Computed values

[r²SCAN] hexagonal IrY3Mg3Si2 (P-62m): DOS within ~0.2 eV of EF = 0.448 states/eV per atom
[HSEsol] hexagonal InTaS2 (P-6m2), +1.2% uniaxial strain along [0001]: DOS within ~0.2 eV of EF = 0.306 states/eV per atom, average vF = 4.991 10⁵ m/s